C16H12CoN2O4 [Cc] | r2SCAN+rVV10 | d ln M/d ln V -0.02 | bulk modulus of elasticity 8.7 GPa
ZrTa3Co2 [No. 42] | r2SCAN meta-GGA | theoretical electronic band gap 0.00 eV
CsAlP2SeS6 [C2] | r2SCAN+rVV10 | V/N 25.7 Å³ per atom
Li2NiH5 [No. 63] | HSE06 hybrid DFT | largest sphere-integrated Ni moment magnitude 0.35 μ_B